formula, symmetry, method, result
VNiRhZn, #99, r2SCAN, nearest neighbours (Ni–Zn) 2.49 Å; nearest neighbours (V–Ni) 2.53 Å; nearest neighbours (V–Rh) 2.54 Å
Zr2Pt2Zn15, R-3m, r2SCAN, nearest neighbours (Zn–Zn) 2.47 Å; nearest neighbours (Pt–Zn) 2.61 Å; nearest neighbours (Zr–Pt) 2.86 Å